{"formula": "Mo₂SeTe₃", "sg": "#12", "case": "2D sheet, 1-layer slab", "xc": "LDA", "calculated band gap [eV]": 1.14}
{"formula": "PtNb₈ (100)", "sg": "#139", "case": "9.7 Å thin film", "xc": "HSE06", "calculated band gap [eV]": 0.00}
{"formula": "ScBa₃O", "sg": "#221", "xc": "PBEsol", "calculated band gap [eV]": 0.00}
{"formula": "Pd₂ZrHfGe₂", "sg": "#8", "xc": "HSE06", "calculated band gap [eV]": 0.00}
{"formula": "BiCaO₂I", "sg": "#107", "xc": "HISS+SOC", "calculated band gap [eV]": 2.72}
{"formula": "KAs₂", "sg": "#12", "xc": "HISS", "calculated band gap [eV]": 1.38}
{"formula": "Ru₃Sc₃Ge₂Si (10-10)", "sg": "#189", "case": "12.0 Å thin film", "xc": "vdW-DF2", "calculated band gap [eV]": 0.00}
{"formula": "Hf₆C₅O (010)", "sg": "#12", "case": "14.6 Å thin film", "xc": "r2SCAN+D3(BJ)-ATM", "calculated band gap [eV]": 0.00}
{"formula": "Ru₅TaTi₄ (110)", "sg": "#123", "case": "4.3 Å thin film", "xc": "AM05", "calculated band gap [eV]": 0.00}
{"formula": "Ni₂Pt₂Fe₃", "sg": "#2", "xc": "PBEsol", "calculated band gap [eV]": 0.00}
{"formula": "AgY₂Mg (110)", "sg": "#123", "case": "10.4 Å thin film", "xc": "HSE06", "calculated band gap [eV]": 0.00}
{"formula": "IrPdSi2", "sg": "Pmc21", "case": "(010) surface, 6.1 Å film", "xc": "HSE06", "calculated band gap [eV]": 0.00}
{"formula": "Pb5HgTe6", "sg": "C2/m", "case": "(010) surface, 6.8 Å film", "xc": "HISS", "calculated band gap [eV]": 0.31}
{"formula": "GaAlZnSeTe₃", "sg": "#1", "xc": "HSE06", "calculated band gap [eV]": 2.24}
{"formula": "Y₆AsSb₅", "sg": "#12", "xc": "TM", "calculated band gap [eV]": 0.00}
{"formula": "CoMn₈", "sg": "#139", "xc": "PBEsol+DMFT", "remark": "not the ground state", "calculated band gap [eV]": 0.00}
{"formula": "Zn₂Ca₂SiGe", "sg": "#187", "xc": "PBEsol", "calculated band gap [eV]": 0.00}
{"formula": "Re3Fe3Ga2", "sg": "Pmmm", "xc": "r2SCAN", "calculated band gap [eV]": 0.00}
{"formula": "platinum monoboride", "sg": "#139", "xc": "HISS+SOC", "calculated band gap [eV]": 0.00}
{"formula": "Bi₂RbCsS₄ (100)", "sg": "#5", "case": "19.6 Å thin film", "xc": "LDA", "calculated band gap [eV]": 1.69}
{"formula": "Hg₄MgSeTe₄ (100)", "sg": "#44", "case": "4.6 Å thin film", "xc": "HSE06", "calculated band gap [eV]": 2.04}
{"formula": "Al₂Zr₆P (10-10)", "sg": "#189", "case": "19.5 Å thin film", "xc": "PBEsol", "calculated band gap [eV]": 0.00}
{"formula": "InScSr (100)", "sg": "#129", "case": "4.9 Å thin film", "xc": "HSE06", "calculated band gap [eV]": 0.18}
{"formula": "RhLaSb₂ (100)", "sg": "#129", "case": "13.1 Å thin film", "xc": "rev-vdW-DF2", "calculated band gap [eV]": 0.00}
{"formula": "AgCu₃O₄", "sg": "#47", "xc": "HISS", "remark": "doubtful: a missing or small moment may come from starting with too little spin, or none", "calculated band gap [eV]": 0.00}
{"formula": "NbAu2Ag", "sg": "R3m", "case": "(11-20) surface, 5.8 Å film", "xc": "HSE06", "calculated band gap [eV]": 0.00}
{"formula": "Ga₄Se₃S", "sg": "#8", "xc": "r2SCAN+D3(BJ)", "calculated band gap [eV]": 1.56}
{"formula": "ZrScS (100)", "sg": "#129", "case": "9.0 Å thin film", "xc": "r2SCAN+SOC", "calculated band gap [eV]": 0.00}
{"formula": "ZnCd₂SeTe₂", "sg": "#36", "xc": "rMS-RPBEl", "calculated band gap [eV]": 1.02}
{"formula": "Ir₆Ta₇", "sg": "#166", "xc": "vdW-DF3-opt1", "calculated band gap [eV]": 0.00}
{"formula": "Ni₄Si (110)", "sg": "#87", "case": "15.3 Å thin film", "xc": "HSEsol", "calculated band gap [eV]": 0.00}
{"formula": "Ir₂Ru₂La₂AsP₃", "sg": "#5", "xc": "HISS", "calculated band gap [eV]": 0.00}